r2SCAN meta-GGA gives Mn incorporated on the Ni sublattice in RuNi2Ga3 (P4/mmm) (sublattice concentration 1/8) a density of states within about 0.4 eV of the Fermi level of 0.390 states/eV per atom, a spin polarisation near the Fermi level of -1.67 %, a net spin moment of the cell of 3.21 μB and a largest spin moment on one atom of 3.382 μB.
AM05 gives Cd incorporated on the In sublattice in La2Pd4InAl (P-3m1) (sublattice concentration 1/4) a density of states within about 0.4 eV of the Fermi level of 0.538 states/eV per atom.
PBEsol+SOC predicts that FeCu2Al4 (0001) (R-3m) (13.2-Å-thick slab) (remark: doubtful) has a work function of 4.2 eV.
r2SCAN meta-GGA gives Sn substituting for In in Hf3Rh2In3 (P31m) (1 in 18) a lattice constant a of 7.413 Å, a lattice constant c of 3.290 Å, a mean distance from the doped site to its 12 nearest neighbours of 3.106 Å and a change in volume per atom of 0.030 %.
WC gives YWC2 (110) (Pnma) (4.3-Å-thick slab) a work function of 3.8 eV.
PBEsol+DMFT gives NiFe (R3m) a largest lasting moment of a d shell in the paramagnet of 2.082 μB and a largest instantaneous moment of a d shell of 2.515 μB.
GGA-PBEsol gives Zn3Cd5S8 (Pm) a hole mass (harmonic mean over directions) of 0.361 m_e and an energy of mixing from CdS and ZnS in the R3m structure of 15.40 meV/atom.
MS0 predicts that neutral In on the Sb site (site 1 of 2) in InSb4Te7 (P-3m1) (simulation box of 36 atoms) has a density of states within about 0.4 eV of the Fermi level of 0.240 states/eV per atom.